| compound | space group | system | method | remark | result |
|---|---|---|---|---|---|
| amorphous SiO$_{2}$ with 4.1 OH per 100 Å² of surface | - | reaction Ru(tmm)(CO)3 → Ru(tmm)(CO)2* + CO (Ru(tmm)(CO)3 = tricarbonyl(trimethylenemethane)ruthenium) at a full inhibitor layer of trimethoxy(propyl)silane (bound by Si(nPr)(OMe)3 + H* → SiC5H13O2* + CH4O; 2.8 per nm²), 1.45 nm² cell | r2SCAN+rVV10 | not checked against measurements; a structure isn't fully relaxed; from a constrained structure, not a true saddle; one patch of a glass that a learned potential made; the slab has a lower form | ΔE$_{TS}$ (vs. separated reactants) 6.07 eV; energy barrier with respect to the adsorbed state 6.52 eV; ΔE$_{TS}$ = E$_{TS}$(with inhibitor) − E$_{TS}$(without inhibitor), best site on each surface 5.04 eV |
| non-ferroelectric orthorhombic Hf$_{0.5}$Zr$_{0.5}$O$_{2}$ with Pbcn symmetry | - | clamped to the polar phase's (001) plane at -2% biaxial strain, in its own lowest orientation, one quasi-random Hf16Zr16O64 cell | r2SCAN+rVV10 | - | volume per cation 36.37 Å³; in-plane film stress, averaged over the two in-plane directions (tensile > 0) -2.7 GPa |
| (110) face of bare molybdenum | - | ordered monolayer of the thiol C11H22S (R-SH → RS* + ½ H2, R = undec-10-enyl), 4.77 molecules per nm², 1 per cell | BEEF-vdW on rev-vdW-DF2 geometries | not checked against measurements | ΔE$_{rxn}$ per molecule (vs uncoated surface + gas, negative if favourable) -2.84 eV; WF of the uncoated surface 4.79 eV |
| ZrO$_{2}$ | Pca2$_{1}$ | $\mathrm{Ge_{Zr}}$ defect | r2SCAN with HSE06 band edges | such peaks were too low in GaN | peak emission energy E$_{em}$ for hole capture at charge -2 (if radiative) 2.34 eV |
| gaseous Zn(SiMe3)2 | - | name: bis(trimethylsilyl)zinc | ωB97M-V//ωB97X-D3(BJ) | not checked against measurements | vertical ionization energy 7.46 eV; adiabatic ionisation energy 6.89 eV; adiabatic EA 0.09 eV; E(neutral) − E(anion) at the anion's equilibrium geometry 0.66 eV |
| the reaction Ti(CH3CH(CH3)O)4(g) + 3/2 [AlCl3]2(g) + 5/2 H2(g) → Al3Ti(s) + 4 CH3C(CH3)O(g) + 9 HCl(g) | - | - | ωB97M-V with measured sublimation enthalpies and rev-vdW-DF2's formation energy of the solid | this method missed its lab check | ΔH(298 K) of reaction 15.91 eV |
| low-density non-crystalline InGaZnO$_{4}$ (mass density 4.75 g/cm³) | - | O atom (of those within 4 Å) whose 1s level changes most at an O vacancy holding one H (charge -1; with two electrons trapped on metals) | DFT-r2SCAN | such values missed their lab check; a learned potential made the glass; some sites may ionize in a larger cell; some sites aren't minima in HSE06; some sites include a lasting rearrangement of the glass; most sites are probably less stable than at charge +1 | unsigned ¹⁷O QCC (C_Q), avg. of 24 sites 4.24 MHz; min abs(C_Q) of ¹⁷O over 24 sites 2.03 MHz; maximum magnitude of the ¹⁷O quadrupolar coupling constant C_Q over 24 sites 6.56 MHz; 1σ spread in the magnitude of C_Q(¹⁷O) across 24 sites 1.30 MHz; unsigned ¹⁷O QCC (C_Q), avg. of the 3 O(1 Ga, 2 Zn) sites 4.89 MHz; unsigned ¹⁷O QCC (C_Q), avg. of the 3 O(2 In, 1 Zn) sites 4.94 MHz |
| unsupported 3-cation-layer Hf$_{0.5}$Zr$_{0.5}$O$_{2}$ (201) slab cleaved from the antipolar Pbca phase | - | indexed on a 10.0 × 5.2 × 5.1 Å cell, Hf and Zr in alternate planes, bare | LDA on r2SCAN+rVV10 geometries | not checked against measurements | parent bulk phase energy with the monoclinic (P21/c) bulk set to zero 26.8 meV per cation |
| electron ionization of gaseous InF(OH)$_{2}$ with neutral loss of InF(OH) to leave OH⁺ and 2 free electrons | - | - | ωB97M-V//ωB97X-D3(BJ) | not checked against measurements | 0 K thermochemical threshold energy 16.45 eV |
| Re$_{2}$Al | I4/mmm | off-center O_Al | DFT-PBEsol | not checked against measurements | relative formation energy of O (most stable site = 0) under extreme Re-rich conditions, at which a native defect forms at no energy cost 0.56 eV; relative formation energy of O (most stable site = 0) under extreme Al-rich conditions, at which a native defect forms at no energy cost 2.41 eV; relative formation energy of O (most stable site = 0) at chemical potentials midway between the two limits 1.49 eV |
| the reaction PH3* → PH2* + H* on Al-terminated θ-CuAl2(001) | - | - | r2SCAN+rVV10//rev-vdW-DF2 | the same calculation in rev-vdW-DF2 missed its lab check | forward barrier E$_{a}$,fwd, referenced to the adsorbed reactant 0.68 eV; E$_{a}$,app (from the gas-phase reactant) 0.10 eV |
| h-BN | - | $\mathrm{Mg_{B}}$ defect, at the measured lattice, charge -1, atom: N with 2 B at 1.39 Å and 1 Mg at 1.88 Å, 1.7 Å from the defect | DFT-r2SCAN | - | QTAIM atomic charge of N in the ground state -2.20 e; Δq$_{Bader}$(N) relative to the pristine bulk 0.02 e |
| regular near-interface C-C bond in SiO$_{2}$/polar-face 4H-SiC (model 4) | - | 1.1 Å into the 4H-SiC from interface 1, the Si face, (0001), of 4H-SiC against SiO2 | TASK | one site in one model; one charge is only metastable; the defect moves or rebonds away from this site; the same calculation in HSE06 missed its lab check | +2/0 CTL referenced to the 4H-SiC VBM -0.44 eV; +1/0 CTL referenced to the 4H-SiC VBM -1.63 eV |
| OH-covered monoclinic HfO$_{2}$($\bar{1}$11) (2.3 terminal OH nm⁻², 2.3 bridging OH nm⁻²) | - | band of the bend of OH bonded to Hf (mixed with the bend of OH bonded to two Hf; the lower in wavenumber of 2 such; one mode per cell) at the reacting site after the step O-H* + HfI4 → O-HfI3* + HI, 1.3 nm² cell | r2SCAN+rVV10 | not checked against measurements; the product may have lower forms | infrared intensity I$_{⊥}$ (per cell, field perpendicular to the surface plane) 3.5 km/mol |
| bare ruthenium(0001) | - | reaction Hf(NEtMe)4 → Hf(NEtMe)3* + NEtMe* (Hf(NEtMe)4 = tetrakis(ethylmethylamido)hafnium) at a full inhibitor layer of acetic acid (bound by AcOH → C2H3O2* + ½ H2; 7.6 per nm²), 1.57 nm² cell | r2SCAN+rVV10 | not checked against measurements; a surface atom is drawn up, over an unknown barrier; from a constrained structure, not a true saddle; its electronic state is in doubt | ΔE$_{TS}$ (vs. separated reactants) 5.63 eV; energy barrier with respect to the adsorbed state 6.35 eV; ΔE$_{TS}$ = E$_{TS}$(with inhibitor) − E$_{TS}$(without inhibitor), best site on each surface 8.72 eV |
| conversion of hexafluoroacetylacetonate and NH$_{3}$ to hexafluoroacetylacetone (enol) and NH$_{2}$ on iridium (211) (all species adsorbed) | - | Hhfac: hexafluoroacetylacetone (enol), hfac: hexafluoroacetylacetonate | harmonic transition-state theory on optB88-vdW//rev-vdW-DF2 | the same calculation in rev-vdW-DF2 missed its lab check on barriers | log10 of the reverse reaction rate per site in s⁻¹ at unit coverages and 300 °C 2.4 |